crystal  space group  case  functional  remark  result
BiSb3S3Te3  Imm2, no. 44  pressurized to 4 GPa  r2SCAN  -  length of lattice vector a 3.743 angstrom; length of lattice vector b 5.710 angstrom; cell length c 24.43 angstrom; volumetric mass density 6.698 g/cm³; average nearest-neighbor distance ⟨dNN⟩ 2.798 angstrom; shortest bond length from Te to its first coordination sphere 2.855 angstrom
vacancy-ordered double perovskite K2SnBr6  Fm-3m, no. 225  -  r2SCAN  -  average volume per atom 33.5 Å³ per atom
W5Mo  P4/mmm, no. 123  -  HSE06  doubtful: it includes the strain energy of another functional's geometry  enthalpy of formation 0.00 eV/atom
MnMoP2  P63/mmc  -  r2SCAN  -  density of states within about 0.2 eV of the Fermi energy 0.450 states/eV per atom; spin polarisation near the Fermi level -34.75 %; largest local spin magnetic moment μ_spin 2.574 Bohr magnetons
C8H8O2Se2  P-1, no. 2  -  r2SCANh  -  calculated direct band gap 1.806 eV
Hf4AuHgC2  P-6m2, no. 187  -  MS-B86bl  -  average volume per atom 16.6 Å³ per atom
ScMnGe  Pnma  -  r2SCAN  not the ground state  enthalpy of formation -0.68 eV/atom
Cr3Fe3Ga2  Pmmm  -  PBEsol  doubtful  reflectance R at λ = 589 nm 59.39 %; refractive index at 589 nm 3.652; imaginary part of the refractive index at 589 nm 3.785; refractive index at 193 nm 1.454; imaginary part of the refractive index at 193 nm 2.079
Ba4Ag8SnBiAs6  I-42m, no. 121  -  PBEsol  -  enthalpy of formation -0.49 eV/atom
BaMoO4  I41/a  at 16 GPa  PBEsol  -  harmonic mean of the directional hole effective masses 2.531 m_e
W2CrRuN4  P3m1, no. 156  -  SevenNet-0 (machine-learned potential)  -  enthalpy of formation -0.07 eV/atom
Ti2FeF9  P-3m1, no. 164  -  PBEsol+DMFT  -  max. long-lived d moment (PM state) 4.885 Bohr magnetons; max. d-shell μ_inst 4.897 Bohr magnetons
Ba2SbBr  R-3m, no. 166  -  r2SCAN  -  conduction-band effective mass 0.43 m_e
CaAgSe2  P4/mmm  -  TPSS  -  enthalpy of formation -1.00 eV/atom
PtSeO4  Cmcm, no. 63  -  PBEsol  doubtful: the gap is so narrow that the bands may be crossed or inverted  calculated direct band gap 0.123 eV
PdCu4Ga  F-43m, no. 216  -  rMS-RPBEl  -  density of states within about 0.2 eV of the Fermi energy 0.343 states/eV per atom